Computed values

We ran r2SCAN on lead zirconium titanium oxide (Pb3ZrTi2O9) [Cmmm] and found that its average electron effective mass is 0.75 m₀.
We ran PBEsol on zinc monoselenide (ε_[110] = +1.2%, uniaxial) and found that its average electron effective mass is 0.09 m₀. As measured, unstrained ZnSe (zincblende, F-43m) has an electron mass of 0.14 m_e.
We ran r2SCAN on tin zinc oxide (SnZn2O3) [P3m1] (remark: doubtful: the gap is so narrow that the bands may be inverted) and found that its average electron effective mass is 0.55 m₀.
When cubic perovskite calcium zirconium trioxide is calculated with LAK, the average electron effective mass is 0.55 m₀.
When 2H-tungsten(IV) selenide ((0001)-plane biaxial strain: -0.5%) is calculated with LDA, the average electron effective mass is 0.42 m₀.
When a freestanding sheet of ordered GaSe0.25S0.75 (uniaxial strain of -0.8% in the sheet plane, transverse to the shortest primitive vector) is calculated with r2SCAN+D3(BJ), the average electron effective mass is 0.30 m₀.
We ran optB88-vdW on α-stannous sulfide and found that its average electron effective mass is 0.19 m₀. As measured, SnS (Pnma) has an electron mass of 0.45 m_e (density-of-states, approximate).
We ran r2SCAN on tungsten triselenide [P4/ncc] and found that its average electron effective mass is 0.69 m₀.
We ran PBE on ordered Rb0.5Li0.5TaO3 [Pmm2] and found that its average electron effective mass is 0.49 m₀.
We ran PBEsol+U on potassium lanthanum titanium oxide (KLaTi2O6) [Pmm2] and found that its average electron effective mass is 0.66 m₀.
We ran PBEsol on lanthanum bismuth aluminum oxide (LaBiAl2O6) [P4_2/mcm] (under an applied pressure of 16 GPa) and found that its average electron effective mass is 0.45 m₀.
When gallium aluminum phosphide (Ga5AlP6) [P31m] is calculated with PBEsol (remark: doubtful), the average electron effective mass is 0.29 m₀.